First-principles data

Formula, Space group, Case, Functional, Remark, Result
3R-molybdenum disulphide, "R3m, No. 160", Ru in an interstitial position, r2SCAN+rVV10 with HSE06 band edges, a lower state may be missing, maximum stable charge state 2 e
molecular N₂ at an interstitial site in a-In-Zn-O (In:Zn atomic ratio 1:1), -, "site: beside a void, form at q = 0: N₂ molecule, metal bonds: Zn at 2.22 Å on the first N, none on the second N, EC − EF = 0 eV, reference: N₂(g)", HSE06, a learned potential made the glass; not checked against measurements; without dispersion; one site in one model, energy required to form the defect in charge state 0 1.75 eV